{"compound": "NpO6Tl2", "space_group": "No. 60", "method": "DFT (r2SCAN)", "bulk modulus [GPa]": 52}
{"compound": "2H-niobium diselenide", "method": "r2SCAN+rVV10", "gain of a spin spiral over the lowest collinear order [meV per magnetic atom]": 0.0, "angle from collinear of the spiral's nearest spins that turn [°]": 0.00, "twist of the spin spiral [° per nm]": 0}
{"compound": "Dy2Eu3Si3", "space_group": "No. 127", "method": "DFT (r2SCAN)", "density [g/cm³]": 6.82, "energy above competing phases [meV/atom]": 30, "states at Fermi level [per eV per atom]": 0.46}
{"compound": "B2MoO6", "space_group": "No. 31", "method": "DFT (r2SCAN)", "density [g/cm³]": 2.98, "energy above competing phases [meV/atom]": 61, "cohesive energy [eV/atom]": 6.17}
{"compound": "FeMn2Ru", "space_group": "No. 139", "system": "(213) face", "method": "DFT (r2SCAN)", "work function [eV]": 4.20}
{"compound": "BCoW", "space_group": "No. 62", "system": "(112) face, NM calculation", "method": "DFT (r2SCAN)", "surface energy [J/m2]": 3.49}
{"compound": "PSe6Sr2Y", "space_group": "No. 2", "method": "DFT (r2SCAN)", "volume [Å³/atom]": 29.7}
{"compound": "MnNd2NiO6", "space_group": "No. 12", "method": "r2SCAN+U", "density [g/cm³]": 7.29}
{"compound": "ZnGaSi2P4", "space_group": "C2", "method": "r2SCAN+rVV10", "energy of formation [eV/atom]": -0.34}
{"compound": "Ca3O6ScTi", "space_group": "No. 167", "method": "DFT (r2SCAN)", "volume [Å³/atom]": 12.3}
{"compound": "Fe3MoO6", "space_group": "No. 206", "method": "r2SCAN+U, by a search for non-collinear orders", "net moment with spins free to turn [μB per formula unit]": 0.00}
{"compound": "Be3S5Si", "space_group": "No. 186", "method": "r2SCAN, harmonic", "lowest optical phonon at Γ (negative if imaginary) by r2SCAN [cm⁻¹]": -27, "highest phonon at Γ without the LO shift by r2SCAN [cm⁻¹]": 699, "lowest phonon among the waves that double the cell (negative if imaginary) by r2SCAN [cm⁻¹]": -19, "most imaginary phonon (negative, or 0 if there is none) by r2SCAN [cm⁻¹]": -27, "top of the phonon spectrum by r2SCAN [cm⁻¹]": 704}